Computed values

crystal  symmetry  case  theory  a-axis lattice constant [Å]  density [g/cm³]  ⟨d<sub>NN</sub>⟩ [Å]  shortest Os–X distance (X in the first shell) [Å]  longest Os–X distance (X = first-shell neighbor) [Å]  ε<sub>⊥</sub> (normal to the (111) plane) [%]
Ta2MoOs  Fm-3m  +1.5% biaxial strain in the (111) plane  r2SCAN meta-GGA  6.421  16.27  2.728  2.732  2.797  -1.267